DFT results

| Compound | Space group | System | Functional | Remark | Result |
|---|---|---|---|---|---|
| Sr$_2$HfS$_4$ | Pbam | +0.5% uniaxial strain along [010] | r²SCAN | - | strain energy per atom 0.093 meV per atom; σ (uniaxial, tension positive) 0.240 GPa |
| InGa2AlP4 | P-4m2 | +1% biaxial strain in the (001) plane | r²SCAN | - | strain energy per atom 1.714 meV per atom; half-trace of the in-plane stress tensor (compression negative) 1.283 GPa |
| Mg$_4$Cd$_2$TeSe$_5$ | P1 | -1% uniaxial strain along [001] | r²SCAN | - | strain energy per atom 0.398 meV per atom; σ (uniaxial, tension positive) -0.448 GPa |
| GaO (gallium(II) oxide) | Imm2 | -1% uniaxial strain along [010] | DFT-LDA | - | strain energy per atom 0.463 meV per atom; σ (uniaxial, tension positive) -1.002 GPa |
| MgZnTe$_2$ | I-42d | +1% biaxial strain in the (110) plane, other dimensions held | PET-OMAD-S (machine-learned potential) | - | strain energy per atom 1.789 meV per atom; half-trace of the in-plane stress tensor (compression negative) 0.907 GPa |
| CeScSi | I4/mmm | -2% biaxial strain in the (001) plane | HSE | doubtful | strain energy per atom 10.46 meV per atom; half-trace of the in-plane stress tensor (compression negative) -3.421 GPa |
| Cu$_2$GaAlSe$_4$ | I-4 | +5.4% shear strain between [110] and [001] | GGA-PBEsol | - | strain energy per atom 8.034 meV per atom; shear stress 2.224 GPa |
| BeHg$_3$TeS$_3$ | R3m | -1.6% uniaxial strain along [1-100] | r²SCAN | - | strain energy per atom 0.936 meV per atom; σ (uniaxial, tension positive) -0.743 GPa |